Simulation summary

formula, symmetry, theory, result
Al3PSb2, I-4m2, RPBE, lowest optical phonon at the zone centre (negative if imaginary) 64.43 cm⁻¹
ZrSi7C8, Pm, PBEsol, lowest optical phonon at the zone centre (negative if imaginary) 104.5 cm⁻¹; mean electronic relative permittivity 9.094; long-wavelength refractive index (mean over directions) 3.016